compound	system	method	remark	shortest bond from adsorbate O to surface Ir [Å]	O-O bond length within the adsorbate [Å]
O2_ad on the iridium (111) facet already bearing Cp ligands at a surface density of 1.9 nm⁻²	supercell area of 1.61 nm²	rev-vdW-DF2	an adsorbed state may be short-lived; the layer has a lower arrangement that the search missed	1.98	1.44